1. Li/Ge (110) interface: DFT (r2SCAN) interface energy E_int -1.75 J/m^2
2. Hg0.5625Mg0.4375Te/CdSe0.125Te0.875 on CdTe(001): HSE06 + SOC electron barrier from the first layer into the second layer 0.145 eV, hole barrier from the first layer into the second layer 0.029 eV, theoretical band gap E_g of the first layer 0.968 eV, theoretical band gap E_g of the second layer 1.141 eV
3. Zr2Ga/AlAs (001) interface: r2SCAN with HSE06 band edges (remark: this method failed its lab check) Schottky barrier to the conduction band 0.58 eV, Schottky barrier to the valence band 1.41 eV
4. SrAu2O4 (110) (I41/a) covered by AlGaAs2 (100) (P-4m2) [zincblende (110)]: r2SCAN+rVV10 with HSE06 band edges hole barrier from the film into the substrate 1.80 eV, electron barrier from the substrate into the film 0.42 eV
5. Hf5Ge3 (10-10) (P63/mcm)/Ti2O3 (01-12) (R-3c): r2SCAN+rVV10 work of separation (WoS) 2.68 J/m^2, minimum atom–atom distance between film and substrate 2.05 Å, contact potential difference 0.93 eV
6. InSiTe3 (0001) (P-31m) covered by KHoS2 (0001) (R-3m): r2SCAN+rVV10 with HSE06 band edges (remark: 4f levels left out) hole barrier from the film into the substrate 0.45 eV, electron barrier from the substrate into the film 2.76 eV
7. crystalline Hf3YN4/a-HfO2, with 2 interfacial O atoms per nm²: DFT (r2SCAN) (remark: a learned potential made the glass; this method failed its lab check) effective work function 3.584 eV
8. W2C (010) (Pbcn)/CoPt (101) (P4/mmm): r2SCAN+rVV10 work of separation (WoS) 4.72 J/m^2, minimum atom–atom distance between film and substrate 1.99 Å, contact potential difference -0.33 eV
9. ML GeSe/Ga (010) interface: r2SCAN+rVV10 with HSE06 band edges (remark: the sheet didn't stay whole; this method failed a lab check: a barrier's change between two contacts, against spectra) Schottky barrier to the conduction band 0.971 eV, Schottky barrier to the valence band 0.899 eV
10. B in place of Si at the interface of TiSi(001) on Si(111), 1.95×10¹⁴ per cm²: hybrid DFT (HSE06) (remark: another sort of site lies lower; the contact is strongly strained; a lone dopant may differ; an idealized interface; the same calculation in r2SCAN failed its lab check) site energy w.r.t. the main interface site (substitutional, bulk-like Si) 0.87 eV, site energy when replacing a host atom in the third silicon atomic layer, with the main interface site taken as zero 0.38 eV, energy at the substitutional site in the second Si atomic layer relative to the main interface site 0.00 eV, relative energy when substituting for Si in the first Si atomic layer (main interface site = 0) 0.13 eV, substitutional impurity energy on the silicon site in the bulk region of TiSi, referenced to the principal interface site 0.74 eV
11. CdS (110) (F-43m) covered by CdGeAs2 (110) (I-42d): r2SCAN+rVV10 with dielectric-dependent hybrid r2SCAN band edges (remark: not checked against measurements) hole barrier from the film into the substrate 1.60 eV, electron barrier from the substrate into the film -0.55 eV
12. NbP (101) (I41md)/HfO2 (111) (Fm-3m): r2SCAN+rVV10 with HSE06 band edges (remark: this method failed a lab check: a barrier's change between two metals on one substrate) Schottky barrier to the conduction band 1.57 eV, Schottky barrier to the valence band 3.86 eV
13. NiSb2 (010) (Pnnm)/NbPd3 (001) (I4/mmm): r2SCAN+rVV10 work of separation (WoS) 2.60 J/m^2, minimum atom–atom distance between film and substrate 2.47 Å, contact potential difference -0.07 eV
14. Y (0001)–ZnTiO3 (10−14) interface: r2SCAN+rVV10 vertical distance across the interface 1.15 Å
15. PbTiO3–CaZrO3 heterointerface on a (001) PbTiO3 substrate: a dielectric-dependent hybrid + SOC (remark: this method failed a lab check: barrier for electrons) electron barrier from the first layer into the second layer 2.313 eV
16. monolayer MoS2 on Ir(100): r2SCAN+rVV10 with HSE06 band edges (remark: this method failed a lab check: a barrier's change between two contacts, against spectra) Schottky barrier to the conduction band 0.855 eV, Schottky barrier to the valence band 1.222 eV